orthorhombic carbon ditelluride (Cmce, orthorhombic), P = 3 GPa by r²SCAN+D4 → density of states within about 0.2 eV of the Fermi energy 0.095 states/eV per atom
Ti2AlC MAX phase (P63/mmc), +1.5% biaxial strain in the (10-10) plane by r²SCAN+rVV10 → density of states within about 0.2 eV of the Fermi energy 0.327 states/eV per atom
monoclinic NiRh7Pd2 (C2, monoclinic), -0.8% isotropic strain within the (001) plane by DFT (PBEsol) → density of states within about 0.2 eV of the Fermi energy 1.562 states/eV per atom, spin polarization near the Fermi level -0.78 %, max. atomic spin moment m_s 0.129 μ_B, strain energy 2.909 meV atom⁻¹, mean in-plane stress (negative in compression) -4.552 GPa
PbTe (I4/mmm) by DFT (LDA) → density of states within about 0.2 eV of the Fermi energy 0.170 states/eV per atom, mean Fermi velocity ⟨v_F⟩ 6.699 10⁵ m/s
tetragonal NaBa2PtO6 (P4/mmm, tetragonal) by DFT (PBEsol) → density of states within about 0.2 eV of the Fermi energy 1.190 states/eV per atom
tetragonal Ru4Rh (I4/m, tetragonal) by optPBE-vdW → density of states within about 0.2 eV of the Fermi energy 1.056 states/eV per atom
orthorhombic Ta3Co5 (Cmmm, orthorhombic), -1.2% uniaxial strain parallel to [010] by DFT (PBEsol) → density of states within about 0.2 eV of the Fermi energy 0.924 states/eV per atom, strain energy 1.262 meV atom⁻¹, uniaxial stress (+ tensile, − compressive) -2.600 GPa
orthorhombic V2Rh3Pt (Cmmm, orthorhombic), shear strain of +3% between the [010] and [001] directions by AM05 → density of states within about 0.2 eV of the Fermi energy 0.999 states/eV per atom
tetragonal Ir2GeSi (P4/nmm, tetragonal) by hybrid DFT (HSE06) → density of states within about 0.2 eV of the Fermi energy 0.484 states/eV per atom
rhombohedral Pt4B (R-3m, rhombohedral) by DFT (PBEsol) → density of states within about 0.2 eV of the Fermi energy 0.647 states/eV per atom
cubic K2TaBr6 (Fm-3m, cubic), -0.75% isotropic strain within the (001) plane by DFT (LDA) → density of states within about 0.2 eV of the Fermi energy 0.915 states/eV per atom
tetragonal Sc4ZrHg (P4/mmm, tetragonal) by MS1 → density of states within about 0.2 eV of the Fermi energy 1.345 states/eV per atom
cubic lead diselenide (Fm-3m, cubic) by DFT (PBEsol) → density of states within about 0.2 eV of the Fermi energy 1.278 states/eV per atom, mean Fermi velocity ⟨v_F⟩ 3.982 10⁵ m/s
Fe4PdAl2 (R-3m), at 2 GPa by DFT (PBEsol) → density of states within about 0.2 eV of the Fermi energy 0.428 states/eV per atom, spin polarization near the Fermi level 12.47 %, max. atomic spin moment m_s 2.216 μ_B
rhombohedral Sc4AgNi2Mg (R-3m, rhombohedral) by BEEF-vdW → density of states within about 0.2 eV of the Fermi energy 0.853 states/eV per atom
Mg5Y (P4/mmm) by hybrid DFT (HSE06) → density of states within about 0.2 eV of the Fermi energy 0.349 states/eV per atom
orthorhombic In4NP2Sb (Pmm2, orthorhombic) by DFT (r2SCAN) → density of states within about 0.2 eV of the Fermi energy 0.097 states/eV per atom
rhombohedral BaMgAgGa (R3m, rhombohedral) by v2-sregTM → density of states within about 0.2 eV of the Fermi energy 0.676 states/eV per atom, mean Fermi velocity ⟨v_F⟩ 3.404 10⁵ m/s
hexagonal SrAgPb (P-62m, hexagonal) by hybrid DFT (HSE06) → density of states within about 0.2 eV of the Fermi energy 0.375 states/eV per atom
hexagonal ZrNbGa4 (P6/mmm, hexagonal) by r²SCAN-L → density of states within about 0.2 eV of the Fermi energy 0.930 states/eV per atom
tetragonal PdNiInSn (P4mm, tetragonal), uniaxially strained by -3.6% along [001], zero transverse strain by SCAN → density of states within about 0.2 eV of the Fermi energy 0.358 states/eV per atom, mean Fermi velocity ⟨v_F⟩ 6.808 10⁵ m/s
FeGe2 (I4/mcm) by HISS → density of states within about 0.2 eV of the Fermi energy 0.238 states/eV per atom, spin polarization near the Fermi level 27.71 %, max. atomic spin moment m_s 2.685 μ_B; vs lab value: ordered moment = 1 μB (for Fe, 4.2 K, approximate)
ZrVCu2Ga4 (P4mm), +1.5% uniaxial strain along [100] by DFT (PBEsol) → density of states within about 0.2 eV of the Fermi energy 0.537 states/eV per atom, strain energy 1.570 meV atom⁻¹, uniaxial stress (+ tensile, − compressive) 2.248 GPa
rhombohedral CuAu2AgIn2 (R3m, rhombohedral) by BLYP → density of states within about 0.2 eV of the Fermi energy 0.395 states/eV per atom